First-principles data

[HISS] Si dangling bond (backed by two Si and one O) near the interface of SiO2 on Si(001) (model 3), 0.7 Å into the Si from interface 2, total charge 0, reaction: Si• + H2 → Si-H + H (remark: one path at one site in one model; the released atom ends up bonded, not free; the same calculation in HSE06 missed its lab check): IS energy referenced to the separated reactants, neutral dangling bond and gas-phase H2 = 0.56 eV, saddle-point energy relative to the neutral dangling bond and H2 at infinite separation = 1.18 eV, E_FS relative to neutral DB + H2(g) = 0.56 eV, ΔE of reaction, isolated reactants to isolated products = 1.13 eV